Calculated properties

Compound & Symmetry & System & Method & Result \\
\hline
elpasolite Rb$_{2}$NaYF$_{6}$(111) surface & - & terminated by a half layer of Na over RbF$_{3}$ & r²SCAN & filled surface states above valence top 0.22 eV; tensile surface stress averaged over directions -0.4 N/m \\
Sr$_{2}$ZnF$_{6}$(011) surface & No. 64 & terminated by a half layer of Sr over 3 F, a half layer of Sr, ZnF$_{4}$ (out of Zn$_{2}$F$_{6}$) and 2 Sr and, on the other side, terminated by ZnF$_{2}$ (out of Zn$_{2}$F$_{6}$) over a half layer of Sr, 3 F, a half layer of Sr and Zn$_{2}$F$_{6}$ & r²SCAN & filled surface states above valence top 0.36 eV; empty surface states below conduction bottom 0.87 eV; mean tensile surface stress averaged over directions 0.3 N/m \\
Ba$_{4}$In$_{2}$Te$_{2}$S$_{5}$(101) surface & No. 127 & terminated by a half layer of S over S and BaInS & r2SCAN+rVV10 & filled surface states above valence top 0.61 eV; tensile surface stress averaged over directions 0.3 N/m \\
ScGa(BO3)2 & R-3 & (01-12) surface, ending in BO over 2 O & r²SCAN & filled surface states above valence top 0.75 eV; tensile surface stress averaged over directions 1.1 N/m \\
NaBC$_{6}$H$_{3}$F$_{5}$(10$\bar{2}$) surface & No. 4 & terminated by F over H & r2SCAN+rVV10 & filled surface states above valence top 0.31 eV; tensile surface stress averaged over directions 0.1 N/m \\
Ta$_{2}$O$_{5}$ (tantalum pentoxide) & No. 59 & (110) surface, terminated by O over TaO & r²SCAN & filled surface states above valence top 0.23 eV; tensile surface stress averaged over directions 4.1 N/m \\
GaMo$_{4}$Te$_{4}$Se$_{4}$(100) surface & No. 216 & terminated by Te$_{2}$Se$_{2}$ over 2 Mo & r²SCAN & filled surface states above valence top 0.13 eV; tensile surface stress averaged over directions 1.0 N/m \\
SrVF$_{5}$(001) surface & No. 14 & terminated by F over F and F & r2SCAN+U & filled surface states above valence top 0.19 eV; tensile surface stress averaged over directions 0.6 N/m \\
C$_{8}$H$_{8}$Cu$_{2}$N$_{8}$(10$\bar{2}$) surface & No. 14 & terminated by N (out of CNH) over CH (out of CNH) and H & r2SCAN+rVV10 & filled surface states above valence top 0.48 eV; tensile surface stress averaged over directions 0.0 N/m \\
SrGa2O4 & P21/c & (010) surface, ending in O over 2 O & r²SCAN & filled surface states above valence top 1.21 eV; tensile surface stress averaged over directions 0.4 N/m \\
NiPdF$_{6}$(01$\bar{1}$2) surface & No. 148 & terminated by a half layer of F over 2 F and NiPd & r2SCAN+U & filled surface states above valence top 0.15 eV; empty surface states below conduction bottom 0.11 eV; tensile surface stress averaged over directions 0.6 N/m \\
PdGeF6 & R-3 & (10-11) surface, ending in half a plane of Pd over F & r²SCAN & filled surface states above valence top 0.95 eV; empty surface states below conduction bottom 0.41 eV; tensile surface stress averaged over directions -0.8 N/m \\